According to MACE-MPA-0 (machine-learned potential), C3S (P4̄3m, cubic) has a formation energy of -3.1 eV/atom. Experiment gives Ca3SiO5 (hatrurite, R3m) a formation enthalpy of -700.6 kcal/mol. According to GGA-PBEsol, Bi₄Hf₃Y₄Zr (C2/m, monoclinic) has a formation energy of -0.6 eV/atom. According to GGA-PBEsol, trilithium arsenide (Fm3̄m, cubic) has a formation energy of -0.7 eV/atom. When Li3As (P63/mmc) is measured, the formation enthalpy is -340 kJ/mol, or -0.881 eV/atom. According to GGA-PBEsol, AgZn2Al (Pmmn) has a formation energy of 0.0 eV/atom. At the SCAN level, Ag₂CaTe₂ (P3̄m1, trigonal) (remark: doubtful: it includes the strain energy of another functional's geometry) shows a formation energy of -0.8 eV/atom. According to GGA-PBEsol, Ge₄Ni₃PtTi₄ (P4̄3m, cubic) has a formation energy of -0.8 eV/atom. According to vdW-DF2, SrMg2Se3 (Immm) has a formation energy of -1.6 eV/atom. At the HSE level, Y4GaAs5 (Imm2) (remark: doubtful: it includes the strain energy of another functional's geometry) shows a formation energy of -1.0 eV/atom. At the DFT-LDA level, Cd₂SSe₄Zn₃ (R3m, rhombohedral) (remark: doubtful: it includes the strain energy of another functional's geometry) shows a formation energy of -0.6 eV/atom. At the SCAN level, PtAuNi2Si2 (P3m1) shows a formation energy of -0.4 eV/atom. At the r²SCAN level, In₂La₅N₂Y (I4/mmm, tetragonal) shows a formation energy of -1.1 eV/atom. According to WC, Mg₅Pd₃ScZn₃ (Imm2, orthorhombic) has a formation energy of -0.5 eV/atom.